First-principles data

At the optB88-vdW//rev-vdW-DF2 level, the decomposition Al(C2H5)I* → AlI* + C2H5* on θ-CuAl2(101) with Al/Cu termination (remark: the same calculation in rev-vdW-DF2 missed its lab check) shows a forward barrier Ea,fwd, referenced to the adsorbed reactant of 0.88 eV. At the DD-PBE0 on HSE06 geometries level, the zinc–hydrogen complex (Zn(Al)–H(i)) in AlN (charge -1, spin 1/2, about Cs symmetry, nucleus: N with 3 Al at 1.84 to 1.88 Å, 1 Zn at 2.04 Å and 1 H at 2.07 Å, 2.07 Å from the atom with the most spin, mean of 2 alike) (remark: this charge is never the stable one; the sign means little, as η is near 1) shows a ¹⁴N quadrupole coupling constant e²qQ/h of 0.41 MHz. At the r2SCAN ΔSCF on r2SCAN+rVV10 geometries level, an O atom (bonded to H and O; donating an H bond to O) of intact adsorbed H2O2 on pristine monoclinic HfO2(-111) (at a coverage of 0.76/nm²) (remark: its lab check passed, but had no case like this; at best metastable, as a reacted form is lower) shows an initial-state contribution to the substrate-referenced oxygen 1s binding-energy shift of 1.48 eV. According to DFT (r2SCAN), an O atom (bonded to 1 Ga and 3 Zn; 2.78 Å from the defect) (the lower in shift of 2 such) at an O vacancy holding one H (charge -1; as H on metal; the missing O was bonded to 2 Ga and 1 Zn; nearest metals Ga at 1.6 Å, Zn at 2.0 Å, Ga at 2.9 Å, Zn at 3.0 Å and Zn at 3.3 Å) in a-GaZnO (Ga:Zn = 1:5) (remark: not checked against measurements; a learned potential made the glass; metals trap two of the electrons, and in HSE06 such forms are almost never as stable as charge +1; without the cell's charged background, about 0.2 eV higher per unit of positive charge; with the core hole its sign may differ) has an initial-state oxygen 1s core-electron binding energy minus its mean value in the film without defects of 0.49 eV and an initial-state chemical shift of the O 1s XPS binding energy from the same atom's defect-free value of 0.09 eV.